First-principles data

| Crystal | Case | Method | Remark | Chlorine-hydrogen distance in the activated complex (bond being broken) [Å] | Imaginary frequency of the transition state (magnitude, rigid slab) [1/cm] | Total net Bader charge of the adsorbed species in the TS geometry [e] | ZPE difference between transition state and initial state [eV] |
|---|---|---|---|---|---|---|---|
| the reaction HCl* → Cl* + H* on Al-terminated Al3Ta(110) | - | rev-vdW-DF2 | - | 1.48 | 445 | -0.39 | -0.09 |
| decomposition of adsorbed HCl to Cl and H adatoms on Si-terminated tetragonal-phase MoSi₂(112) already carrying 9.7 N adatoms per square nanometer | lateral cell area: 1.24 nm² | rev-vdW-DF2 | the layer has a lower arrangement that the search missed; the barrier may be too high, as the path starts above the reactants' lowest state; the surface itself rearranges; may include a further rebuilding of the surface | 1.49 | 533 | -0.27 | -0.11 |